Rb12Au6O (R-3) by DFT (r2SCAN) → electron population outside the atomic regions per formula unit 0.14